First-principles data

Be4Hg2S3Se3 in P3m1, #156 / r²SCAN / E_form -0.68 eV atom⁻¹
Si in C2/m, #12, +2.4% equibiaxial strain in (010) / LDA (remark: without LO-TO splitting) / ω_max(Γ) 518 cm-1 [experiment: unstrained Si (diamond, Fd-3m): highest zone-centre phonon = 520.2 cm⁻¹ (single crystal, 298 K, Raman scattering)]
MoSiGe in P3212 / B1WC / computed energy gap 0.68 eV
CCl3F3Ge in C2/m, #12, in the CCl3F3Si lattice / r2SCAN+rVV10+SOC (remark: doubtful) / effective mass of electrons 2.09 m_e
In5N2Sb3 in Imm2, #44 / r²SCAN / electronic density of states near the Fermi level (within about 0.2 eV) 0.247 states/eV per atom
InSr in R-3m, #166, initial symmetry R-3m / HSE06 / E_form -0.37 eV atom⁻¹
PtRe3S4Te4 in R3m, #160 / HSE06 / computed energy gap 0.00 eV
Pt2S2SeTe in Cm / r2SCAN+rVV10 / V/N 20.4 Å^3/atom
Li2SiWO6 in R3 / PBE0+SOC / lowest ω_opt(Γ) (< 0 if imaginary) 152.3 cm-1
Pb3SnIn2Fe6 in Imm2, #44, at a pressure of 9 GPa / r²SCAN (remark: not the ground state; doubtful: a reported test of magnetic order or of stability may not show what is said of it) / magnetization M 1.11 μB/atom
Cs3TaSe4 in I-42m / rSCAN / hole effective mass (harmonic mean over directions) 2.350 m_e
RhCu3Nb4 in Pmmm, #47 / HSE06 / electronic density of states near the Fermi level (within about 0.2 eV) 0.619 states/eV per atom
Al4Ag5 in P-1, #2 / SCAN+rVV10 / electronic density of states near the Fermi level (within about 0.2 eV) 0.204 states/eV per atom
Sc2SbSe in R-3m, #166, in the Sc2SbTe lattice / r²SCAN / stiffness matrix element C13 25.66 GPa / stiffness matrix element C33 87.74 GPa / stiffness matrix element C44 37.26 GPa / Poisson's ratio (Voigt–Reuss–Hill average) 0.201 / aggregate compressional wave velocity VP 4.386 km s⁻¹ / transverse wave speed cT in a polycrystalline solid 2.683 km s⁻¹
ZnFeMnW in F-43m, #216 / GGA-PBEsol / lowest ω_opt(Γ) (< 0 if imaginary) 170.6 cm-1
NiCuPt10 in P2/m, #10 / r2SCAN+rVV10 / electronic density of states near the Fermi level (within about 0.4 eV) 0.907 states/eV per atom / spin polarization around the Fermi energy -4.94 % / largest local spin magnetic moment μ_spin 1.222 μB